triclinic C6H2Ga2Cl2O4 (#2) by HSE06+D3 => average volume per atom 13.4 Å³/atom